DFT results

Ru(CO)3 on O/Ru(0001) at an O precoverage of 12.6 atoms/nm², 1.59 nm² surface supercell / rev-vdW-DF2 / nearest-neighbor distance from adsorbate Ru to surface Ru: 2.90 angstrom / Ru–C bond length in the adsorbate: 1.90 angstrom / C–O bond length in the adsorbate: 1.14 angstrom